Task: estimate the PBEsol ΔSCF on r²SCAN+rVV10 geometries result for an F atom (bonded to Si, and to Hf of the surface) of intact adsorbed SiF4 on aminated monoclinic HfO2(001), with 3.8 bridging NH2 and 3.8 bridging OH per nm² (coverage 0.95 per nm²) (remark: its lab check passed, but had no case like this; the surface is metastable, as it has a lower form).
Answer: core-level F 1s binding energy (from the vacuum level of the adsorbate-free surface, calibrated to one measured line) 689.93 eV